Computed values

## a-SiO2 slab with 4.1 surface OH per nm², reaction O-H* + MoO2Cl2 → O-MoO2Cl* + HCl at a full inhibitor layer of ethanol (bound by EtOH + OH* → C2H5O* + H2O; 3.4 per nm²), A = 1.45 nm², P = 10 Pa
transition-state theory on HSE06-D3(BJ)//r2SCAN+rVV10 results
remark: not checked against measurements; one patch of a glass that a learned potential made; the slab has a lower form; with estimated vibrations
log k (base 10, k in s⁻¹) for the surface reaction from the adsorbed state at 400 °C: 2.3

## a-HfO2 slab with 6.7 surface OH per nm², reaction O-[C3H9Si]* + HfCp2Cl2 → O-Hf(C5H5)2Cl* + [C3H9Si]Cl (HfCp2Cl2 = dichlorobis(cyclopentadienyl)hafnium) at a full inhibitor layer of (dimethylamino)trimethylsilane (bound by SiMe3(NMe2) + H* → SiC3H9* + C2H7N; 2.5 per nm²), less one molecule per cell,, A = 1.19 nm², P = 10 Pa
transition-state theory on optB88-vdW//r2SCAN+rVV10 results
remark: not checked against measurements; one patch of a glass that a learned potential made; with estimated vibrations
log k (base 10, k in s⁻¹) for the surface reaction from the adsorbed state at 250 °C: -13.5

## a-Al2O3 slab with 7.2 surface OH per nm², reaction MoCl5 → MoCl4* + Cl* at a full inhibitor layer of 1-octanethiol (bound by OctSH + OH* → C8H17S* + H2O; 4.5 per nm²), A = 1.11 nm², P = 10 Pa
transition-state theory on rev-vdW-DF2//r2SCAN+rVV10 results
remark: not checked against measurements; from a constrained structure, not a true saddle; one patch of a glass that a learned potential made; the slab has a lower form; with estimated vibrations
log k (base 10, k in s⁻¹) for the surface reaction from the adsorbed state at 400 °C: -11.6

## clean Mo(110), reaction Hf(NMe2)4 → C8H23HfN4* + H* (by C-H scission; Hf(NMe2)4 = tetrakis(dimethylamido)hafnium) at a full inhibitor layer of butylphosphonic acid (bound by BuPO3H2 → PC4H10O3* + ½ H2; 5.9 per nm²), A = 1.54 nm², P = 10 Pa
transition-state theory on rev-vdW-DF2//r2SCAN+rVV10 results
remark: not checked against measurements; a surface atom is drawn up, over an unknown barrier; from a constrained structure, not a true saddle; its electronic state is in doubt; the inhibitors move aside, over an unknown barrier; with estimated vibrations
log k (base 10, k in s⁻¹) for the surface reaction from the adsorbed state at 250 °C: -87.6

## β-Si3N4(0001) surface with OH and NH densities of 6.0 and 6.0 nm⁻², respectively, reaction O-H* + Ru(cymene)(chd) → O-Ru(chd)(cymene·H)* (Ru(cymene)(chd) = (1,3-cyclohexadiene)(p-cymene)ruthenium), A = 1.50 nm², P = 10 Pa
transition-state theory on HSE06-D3(BJ)//r2SCAN+rVV10 results
remark: r2SCAN+rVV10 missed its lab check on sticking probabilities; a lower path may exist; the saddle may be that of another motion; the slab has a lower form; with estimated vibrations
log k (base 10, k in s⁻¹) for the surface reaction from the adsorbed state at 250 °C: -4.2

## bare (100) face of TiN, reaction Ru(dmbd)(CO)3 → Ru(CO)3* + dmbd* (Ru(dmbd)(CO)3 = tricarbonyl(2,3-dimethylbutadiene)ruthenium) at a full inhibitor layer of ethanol (bound by EtOH → C2H5O* + ½ H2; 6.7 per nm²), less one molecule per cell,, A = 1.78 nm², P = 10 Pa
transition-state theory on rev-vdW-DF2//r2SCAN+rVV10 results
remark: not checked against measurements; a structure isn't fully relaxed; from a constrained structure, not a true saddle; its electronic state is in doubt; with estimated vibrations
log k (base 10, k in s⁻¹) for the surface reaction from the adsorbed state at 250 °C: -12.1

## clean W(110), reaction [CH3S]* + HfCp(NMe2)3 → NMe2* + [CH3S]Hf(C5H5)(NMe2)2 (HfCp(NMe2)3 = (cyclopentadienyl)tris(dimethylamido)hafnium) at a full inhibitor layer of methanethiol (bound by MeSH → CH3S* + ½ H2; 8.1 per nm²), less one molecule per cell,, A = 1.48 nm², P = 10 Pa
transition-state theory on rev-vdW-DF2//r2SCAN+rVV10 results
remark: not checked against measurements; from a constrained structure, not a true saddle; its electronic state is in doubt; the reference layer relaxed to a lower form; with estimated vibrations
log k (base 10, k in s⁻¹) for the surface reaction from the adsorbed state at 250 °C: -42.1

## clean Ru(0001), reaction [C4H9S]* + Ru(EtCp)2 → EtCp* + [C4H9S]Ru(EtCp) (Ru(EtCp)2 = bis(ethylcyclopentadienyl)ruthenium) at a full inhibitor layer of butanethiol (bound by BuSH → C4H9S* + ½ H2; 5.7 per nm²), A = 1.57 nm², P = 10 Pa
transition-state theory on optB88-vdW//r2SCAN+rVV10 results
remark: not checked against measurements; from a constrained structure, not a true saddle; with estimated vibrations
log k (base 10, k in s⁻¹) for the surface reaction from the adsorbed state at 250 °C: -68.6